Calculated properties

Within DFT-PBEsol, tetragonal Hf4CN2 (space group I4/mmm) is found to have a formation energy of -1.39 eV/atom.

Within DFT-PBE, cubic Sn3Au (space group Pm-3m) is found to have a formation energy of 0.03 eV/atom.

Within DFT (LDA), tetragonal Ni2CaSi2 (space group I4/mmm) is found to have a formation energy of -0.72 eV/atom.

B1 silver bromide was studied in PBE+D3(BJ), where its formation energy equals -0.51 eV/atom. Measurements on it find a formation enthalpy of -100.37 kJ/mol (298 K).

hexagonal nickel(II) sulfide was studied in DFT-PBEsol, where its formation energy equals -0.39 eV/atom. When it is measured, the formation enthalpy is -92.8 kJ/mol, or -0.481 eV/atom (NiAs type, 298 K).

rhombohedral VMoC2 (space group R-3m) was studied in DFT-PBEsol, where its formation energy equals -0.24 eV/atom.

trigonal WTaGe (space group P3m1) was studied in PET-MAD-S 1.6 (machine-learned potential), where its formation energy equals 0.25 eV/atom.

cubic RuMoWTa (space group F-43m) was studied in MACE-MPA-0 (machine-learned potential), where its formation energy equals -0.09 eV/atom.

hexagonal molybdenum monoboride (MoB) (space group P-6m2) was studied in DFT-PBEsol, where its formation energy equals 0.04 eV/atom. As measured, MoB (phase not stated) has a formation enthalpy of -88 kJ/mol.

Within DFT-PBEsol, Nb2CP MAX phase is found to have a formation energy of -0.90 eV/atom.

trigonal ScYN2 (space group P3m1) was studied in DFT (LDA), where its formation energy equals -1.99 eV/atom.

Within vdW-DF2, hexagonal CuNb (space group P6_3/mmc) is found to have a formation energy of 0.57 eV/atom.

Within DFT-PBEsol, TaWTi2 (space group F-43m) is found to have a formation energy of 0.01 eV/atom.

Within PET-OMAD-S (machine-learned potential), orthorhombic PtIrW2 (space group Pmm2) is found to have a formation energy of -0.28 eV/atom.

Within DFT-r2SCAN, tetragonal ZrHfC2 (space group P4/mmm) is found to have a formation energy of -1.10 eV/atom.

Within DFT-r2SCAN, hexagonal TaSiC2 (space group P-6m2) is found to have a formation energy of 0.25 eV/atom.

Within DFT-PBEsol, Mo2CoNi (space group Pmmm) is found to have a formation energy of -0.02 eV/atom.

Within DFT-PBE, tetragonal Al2GaP3 (space group I-4m2) is found to have a formation energy of -0.57 eV/atom.

Within DFT-r2SCAN, cubic Cs4Cl3F (space group Pm-3m) (remark: doubtful: it includes the strain energy of another functional's geometry) is found to have a formation energy of -2.32 eV/atom.

Within SevenNet-0 (machine-learned potential), cubic AlMoNbTi (space group F-43m) is found to have a formation energy of -0.31 eV/atom.

RuCuTi2 (space group P4/mmm) was studied in DFT-PBEsol, where its formation energy equals -0.39 eV/atom.

Within DFT-r2SCAN, Hf2CSn MAX phase is found to have a formation energy of -0.86 eV/atom.

Within DFT-r2SCAN, Mg3Sn2S2 (space group R-3m) is found to have a formation energy of -0.41 eV/atom.

Within DFT-PBEsol, tetragonal In2ScYN4 (space group I-4m2) is found to have a formation energy of -0.88 eV/atom.